{"compound": "TlSnVF6", "space_group": "P1, no. 1", "method": "r2SCAN+U", "electron density of states mass [m_e]": 13, "effective density of conduction states at 300 K [per cm³]": 1.1e+21, "distance to the next conduction band of its spin [eV]": 1.12, "distance to the conduction bottom of the other spin [eV]": 1.22, "hole mass [m_e]": 14, "hole density of states mass [m_e]": 10}
{"compound": "Sc2Zr4Sn3N3", "space_group": "C2/c, no. 15", "method": "r2SCAN", "field gradient Vzz (Sc) [×10²¹ V/m²]": 1.00, "field gradient's asymmetry (Sc)": 0.05, "quadrupole coupling size (Sc) [MHz]": 5.35, "highest NQR line (Sc) [MHz]": 1.15}
{"compound": "C3H8ON2", "space_group": "P2_12_12, no. 18", "method": "r2SCAN+rVV10 shifted to the HSE06 gap", "onset of direct absorption at 1 per μm [eV]": 6.76, "calculated onset above band gap [eV]": 0.54, "onset of direct absorption at 10 per μm [eV]": 6.83, "direct absorption at 589 nm [per μm]": 0.00, "efficiency of an ideal solar cell 0.5 μm thick by direct absorption [%]": 0.0}
{"compound": "ordered In0.75Ga0.25", "space_group": "Cmcm, no. 63", "method": "r2SCAN", "interband ε2 (0.5 eV)": 202, "interband ε2 (0.75 eV)": 111, "interband ε2 (1 eV)": 75, "interband ε2 (1.25 eV)": 53, "interband ε2 (1.5 eV)": 35, "interband ε2 (2 eV)": 15}
{"compound": "ordered Ba0.5Ca0.5Ga2", "space_group": "Immm, no. 71", "method": "r2SCAN", "bulk modulus [GPa]": 46}
{"compound": "YMn2AlO2(BO3)2", "space_group": "Pc, no. 7", "method": "HSE06", "calculated least direct gap [eV]": 4.26}
{"compound": "Ca2CuO2Cl2", "space_group": "I4/mmm, no. 139", "method": "r2SCAN", "mean spins with what they induce (Cu) [μB]": 0.63}
{"compound": "C6H18Si2Te", "space_group": "C2/c, no. 15", "method": "r2SCAN+rVV10 shifted to the HSE06 gap", "onset of direct absorption at 1 per μm [eV]": 5.13, "calculated onset above band gap [eV]": 0.21, "onset of direct absorption at 10 per μm [eV]": 6.08, "direct absorption at 589 nm [per μm]": 0.00, "efficiency of an ideal solar cell 0.5 μm thick by direct absorption [%]": 0.0}